First-principles data

LDA run on a (110) superlattice of rutile TiO2 and HfO2, 2 and 1 cation planes in turn, stress-free, space group P-1, the ideal rutile cell's axes a ≤ b, single domain at 0 K and fixed strain (remark: the same calculation in r2SCAN+rVV10 missed its lab check; the rutile cell can't hold a distortion that may lower it; undoped rutile TiO2 comes out much too soft) finished: lowest principal static dielectric constant = 28.0, middle eigenvalue of ε_static = 66.3, static relative permittivity ε_r (maximum principal value) = 164
GGA-PBEsol run on perovskite cell of 8 SrTiO3 units with co-substitution of 2 Sr by Y and 2 Ti by Al, one stress-free quasi-random supercell, space group: P1, pseudocubic axes: a ≤ b ≤ c, single domain, temperature: 0 K, strain: fixed (remark: the same calculation in r2SCAN+rVV10 missed its lab check; the cell is polar, so this may be a frozen ferroelectric's response; omits the quantum motion that keeps real SrTiO3 non-polar) finished: lowest principal static dielectric constant = 59.3, middle eigenvalue of ε_static = 85.6, static relative permittivity ε_r (maximum principal value) = 105
r2SCAN+rVV10 with PBEsol's Born charges and ε∞ run on perovskite SrTiO3 with 1 La for Sr and 1 Al for Ti in 4 formula units, lowest arrangement found, (111) film at +2% biaxial strain, space group P1, pseudocubic axes a ≤ b ≤ c, single domain at 0 K and fixed strain (remark: this method missed its lab check; functionals disagree on how polar it is; for one orientation of the dopants; the cell is polar, so this may be a frozen ferroelectric's response; omits the quantum motion that keeps real SrTiO3 non-polar) finished: lowest principal static dielectric constant = 89.4, middle eigenvalue of ε_static = 106, static relative permittivity ε_r (maximum principal value) = 167
r2SCAN+rVV10 with PBEsol's Born charges and ε∞ run on rutile TiO2 with 2 Al for Ti and 1 O vacancy in 16 formula units, lowest arrangement found, (100) film at +1% biaxial strain, space group P1, the ideal rutile cell's axes, single domain at 0 K and fixed strain (remark: this method missed its lab check; the rutile cell can't hold a distortion that may lower it; the cell is polar, so this may be a frozen ferroelectric's response; undoped rutile TiO2 comes out much too soft) finished: lowest principal static dielectric constant = 68.7, middle eigenvalue of ε_static = 131, static relative permittivity ε_r (maximum principal value) = 357
LDA run on rutile TiO2 with 1 B for Ti and 1 Ta for Ti in 8 formula units, lowest arrangement found, stress-free, space group P1, the ideal rutile cell's axes a ≤ b, single domain at 0 K and fixed strain (remark: the same calculation in r2SCAN+rVV10 missed its lab check; the cell is polar, so this may be a frozen ferroelectric's response; undoped rutile TiO2 comes out much too soft) finished: lowest principal static dielectric constant = 58.0, middle eigenvalue of ε_static = 67.5, static relative permittivity ε_r (maximum principal value) = 156
r2SCAN+rVV10 with PBEsol's Born charges and ε∞ run on perovskite SrTiO3 with 4 Hf for Ti in 8 formula units, one quasi-random cell, stress-free, space group Cc, pseudocubic axes a ≤ b ≤ c, single domain at 0 K and fixed strain (remark: this method missed its lab check; a very soft mode makes the permittivity uncertain along one axis; the cell is polar, so this may be a frozen ferroelectric's response; omits the quantum motion that keeps real SrTiO3 non-polar) finished: lowest principal static dielectric constant = 41.7, middle eigenvalue of ε_static = 59.0, static relative permittivity ε_r (maximum principal value) = 79.6
GGA-PBEsol run on perovskite-type SrTiO3/BaTiO3 superlattice with (110) interfaces, 1 and 3 cation planes in turn, stress-free, space group Pm, pseudocubic axes a ≤ b, single domain at 0 K and fixed strain (remark: the same calculation in r2SCAN+rVV10 missed its lab check; the cell is polar, so this may be a frozen ferroelectric's response; omits the quantum motion that keeps real SrTiO3 non-polar) finished: lowest principal static dielectric constant = 44.9, middle eigenvalue of ε_static = 82.7, static relative permittivity ε_r (maximum principal value) = 109
r2SCAN+rVV10 with PBEsol's Born charges and ε∞ run on PbZrO3 crystallized in a perovskite lattice, fully relaxed, space group R3c, pseudocubic a ≤ b ≤ c, single-domain response at constant strain, 0 K (remark: not checked against measurements; the cell is polar, so this may be a frozen ferroelectric's response) finished: lowest principal static dielectric constant = 44.9, middle eigenvalue of ε_static = 89.2, static relative permittivity ε_r (maximum principal value) = 90.7